Computed values

r²SCAN+rVV10 gives the reaction GaCl3(g) → GaCl2* + Cl* (dissociative adsorption; the two halves go to the two atoms of one dimer) at whichever two nearby dimer atoms give the lowest path (bare Si and bare Si) on clean silicon (001) surface with a 2×1 reconstruction (cell cross-section 2.36 nm² parallel to the surface) a difference in zero-point energy between the product and the separated reactants (product minus reactants) of 0.04 eV.